## CuHfZn (P-62m, No. 189), (10-10) surface, 5.8 Å thick
HSE06 results
work function: 3.77 eV

## Bi₂O₉Si₃ (P6₃/m, No. 176), Na on the Bi site (Na_Bi), 1 in every 4 substituted
MACE-MPA-0 (machine-learned potential) results
substitution energy: 2.18 eV

## WRuNi2 (P4/mmm)
PBEsol results
elastic constant C33: 412.7 GPa
elastic constant C44: 177.5 GPa
Poisson's ratio (Hill average): 0.296
longitudinal speed of sound in a polycrystal: 5.946 km/s
transverse speed of sound in a polycrystal: 3.200 km/s
elastic Debye temperature: 460.0 K

## wurtz-stannite Ag₂CdGeS₄
HSE06 results
formation energy: -0.44 eV/atom